Calculated properties

A Pd substitutional on In (Pd_In) in O-In-Ga-Zn glass (14.3 at.% In, 14.3 at.% Ga and 14.3 at.% Zn, balance O) was studied in HSE06 (remark: this method failed its lab check; a learned potential made the glass; often metastable), where its standard deviation of the (-1/-2) trap level above EV among sites equals 0.47 eV, its standard deviation of the (-2/-3) trap level above EV among sites equals 0.55 eV and its standard deviation of the (-1/-3) trap level above EV among sites equals 0.39 eV.
Within r2SCAN+rVV10, Al0.61Ti0.29La0.1O1.65 glass (remark: a learned potential made the glass) is found to have a mass density of 3.90 g/cm³.